HSE06 gives the Ca-Mg pair (Ca_Hf–Mg_Hf) in monoclinic hafnium oxide (P21/c, monoclinic) (remark: Ca_Hf–Mg_Hf(-4) may not be converged) a binding energy (positive if they attract) (Fermi level at mid-gap) of -0.67 eV and a binding energy (positive if they attract) (Fermi level at the conduction band's bottom) of -0.67 eV. PBE0 gives the Mg-Mg pair (Mg_Al–Mg_Al) in θ-alumina (C2/m, monoclinic) a binding energy (positive if they attract) (Mg_Al(0) + Mg_Al(+1) → Mg_Al–Mg_Al(+1)) of 0.32 eV, a binding energy (positive if they attract) (Mg_Al(0) + Mg_Al(0) → Mg_Al–Mg_Al(0)) of 0.00 eV, a binding energy (positive if they attract) (Mg_Al(-1) + Mg_Al(0) → Mg_Al–Mg_Al(-1)) of -0.14 eV and a binding energy (positive if they attract) (Mg_Al(-1) + Mg_Al(-1) → Mg_Al–Mg_Al(-2)) of -0.58 eV.